First-principles data

| compound | space group | system | theory | remark | substitution energy [eV] |
|---|---|---|---|---|---|
| WSrO₄ | C2/c, No. 15 | Ga-for-W substitution (GaW), 1 out of 4 | HSE06 | doubtful: it includes the strain energy of another functional's geometry | 9.00 |
| Cu₃AsS₂Se₂ | Fmm2, No. 42 | P-for-As substitution (PAs), 1 out of 4 | SG4 | doubtful: it includes the strain energy of another functional's geometry | -0.28 |
| Ga₈Pt₆Ge | R3̄, No. 148 | Fe-for-Pt substitution (FePt), 1 out of 12 | HSE06 | - | 2.92 |
| Ti3Ni4Si4 | C2/m | Hf substituting for Ti (6-fold site), 1 in 9 | r²SCAN+rVV10 | - | -0.40 |
| Sr2MgPoO6 | C2/m | Te substituting for Po, 1 in 4 | HSE06 | doubtful: the cell isn't fully relaxed | -2.65 |
| Zr₂ScMgC | P4/mmm, No. 123 | Mn-for-Mg substitution (MnMg), 1 out of 8 | PBEsol | - | 1.03 |
| Mg3Ni5O8 | R-3m | Pd substituting for Ni (site 1 of 3), 1 in 10 | HSE06 | not the ground state; doubtful: the cells may be in different spin or electronic states, so their differences needn't come from the stated change | 2.92 |
| Ga₂Se₅ | I4/m, No. 87 | Zn-for-Ga substitution (ZnGa), 1 out of 8 | HSE06 | doubtful: it includes the strain energy of another functional's geometry | 1.33 |
| TiCoSi | P31m | Lu substituting for Ti, 1 in 9 | PBEsol | - | 0.79 |
| In₄PdLa | P2₁/m, No. 11 | Cd-for-In substitution (CdIn) (6-fold site), 1 out of 16 | r²SCAN | - | 0.13 |
| GaAgMgCa | F4̄3m, No. 216 | Li-for-Ag substitution (LiAg), 1 out of 8 | r²SCAN | - | 0.00 |
| Ta₄SrO₁₁ | P6₃22, No. 182 | Fe-for-Ta substitution (FeTa) (site 2 of 2), 1 out of 8 | PBEsol | - | 7.56 |
| Ti₃Si₅C₈ | Cm, No. 8 | Al-for-Si substitution (AlSi) (site 5 of 5), 1 out of 10 | PBEsol | - | 1.51 |
| Ta₂ZrHfSe₈ | Cm, No. 8 | Br-for-Se substitution (BrSe) (site 6 of 8), 1 out of 16 | PET-MAD-S 1.6 (machine-learned potential) | doubtful: it includes the strain energy of another functional's geometry | -0.33 |
| 6R-TaSe2 | R3m | La substituting for Ta (site 1 of 2), 1 in 8 | r²SCAN+SOC | doubtful: it includes the strain energy of another functional's geometry | -0.53 |
| AlCoRuTa | F4̄3m, No. 216 | Ga-for-Al substitution (GaAl), 1 out of 8 | vdW-DF2 | doubtful: it includes the strain energy of another functional's geometry | 1.09 |
| CrO₂F₂ | P2₁/c, No. 14 | Se-for-O substitution (SeO) (site 1 of 2), 1 out of 16 | r²SCAN | doubtful: it includes the strain energy of another functional's geometry | 2.34 |
| SrSi2-type BaSi₂ | - | Ni-for-Si substitution (NiSi), 1 out of 16 | PET-OMat-S (machine-learned potential) | - | -0.62 |
| IrTiGe | P6̄m2, No. 187 | Ga-for-Ge substitution (GaGe), 1 out of 12 | mBEEF | doubtful: it includes the strain energy of another functional's geometry | 0.04 |
| NiMgCaGe₂ | I4̄m2, No. 119 | Zr-for-Ca substitution (ZrCa), 1 out of 5 | r²SCAN+SOC | - | 0.25 |
| Sr2PbO4-type SnCd₂O₄ | - | Zr-for-Cd substitution (ZrCd), 1 out of 8 | PBEsol | - | -4.17 |
| L12 Rh₃V | - | Ti-for-vanadium substitution (Ti_V), 1 out of 8 | r²SCAN | - | -1.16 |
| In₃ScY₂Se₆ | C2/m, No. 12 | Tl-for-In substitution (TlIn) (site 2 of 2), 1 out of 12 | SevenNet-0 (machine-learned potential) | - | -0.36 |
| ZnCu₂AsS₄ | I4̄2m, No. 121 | P-for-S substitution (PS), 1 out of 16 | LDA | doubtful: it includes the strain energy of another functional's geometry | 0.88 |
| chalcopyrite ZnGeP₂ | - | Nb-for-Ge substitution (NbGe), 1 out of 8 | PBEsol | - | 0.90 |
| HgLi₂Br₄ | P4̄2m, No. 111 | In-for-Hg substitution (InHg), 1 out of 4 | PBEsol+D3(BJ) | doubtful: it includes the strain energy of another functional's geometry | -0.13 |
| HgIn₄SeTe₂ | P2/m, No. 10 | Sb-for-Hg substitution (SbHg), 1 out of 4 | r²SCAN+SOC | - | -0.10 |
| pilsenite (Bi₄Te₃) | R3̄m, No. 166 | Sr-for-Bi substitution (SrBi) (6-fold site), 1 out of 16 | r²SCAN+D3(BJ)-ATM | - | -3.14 |
| alpha-MoNiO₄ | C2/m, No. 12 | Ta-for-Mo substitution (TaMo) (site 1 of 2), 1 out of 4 | WC | doubtful: it includes the strain energy of another functional's geometry | -1.42 |
| Ga₄CdSb₄Se | Cm, No. 8 | Sn-for-Sb substitution (SnSb) (site 2 of 4), 1 out of 12 | PET-OMat-S (machine-learned potential) | - | 0.55 |
| Cs₂Ge₃Te₅ | C2/m, No. 12 | Ba-for-Cs substitution (BaCs), 1 out of 6 | LDA | - | -1.24 |
| Ni₂TiSi₆ | P3̄m1, No. 164 | Sc-for-Ti substitution (ScTi), 1 out of 4 | HSE06 | - | -0.27 |